DFT results

## a-InGaZnO4 cooled at a rate of 3 × 10¹² K/s, O atom (of a hydroxyl; neighbours In at 2.22 Å (which has 6 O), In at 2.25 Å (6 O), Zn at 2.32 Å (5 O); H at 0.976 Å; 0.98 Å from the defect) at interstitial H (charge +1; as a hydroxyl; nearest metals Zn at 2.3 Å, In at 2.7 Å, In at 2.7 Å, In at 2.8 Å and Zn at 3.0 Å), spectrum broadened by 1 eV, photon energies calibrated using the experimental ZnO peak
r²SCAN with half a core hole results
remark: such values missed their lab check; a learned potential made the glass
photon energy at which the O K-edge absorption cross section first reaches 0.25 Mb: 533.45 eV
O K-edge XAS centroid (528–548 eV): 539.65 eV
energy of the sole O K-edge XANES peak: 539.4 eV

## OH-terminated amorphous SiO2 (4.1 OH nm⁻²), reaction Ru(dmbd)(CO)3 → Ru(dmbd)(CO)2* + CO (Ru(dmbd)(CO)3 = tricarbonyl(2,3-dimethylbutadiene)ruthenium) at a full inhibitor layer of butylphosphonic acid (bound by BuPO3H2 + OH* → PC4H10O3* + H2O; 3.4 per nm²), surface cell area 1.45 nm², p = 10 Pa
transition-state theory on HSE06-D3(BJ)//r²SCAN+rVV10 results
remark: not checked against measurements; from a constrained structure, not a true saddle; one patch of a glass that a learned potential made; the final products' energy is unknown; the slab has a lower form; with estimated vibrations
common logarithm of the net per-site reaction rate in s⁻¹ at 150 °C, competition from other reactions ignored: -60.4
common logarithm of the net per-site reaction rate in s⁻¹ at 250 °C, competition from other reactions ignored: -49.0
common logarithm of the net per-site reaction rate in s⁻¹ at 350 °C, competition from other reactions ignored: -41.3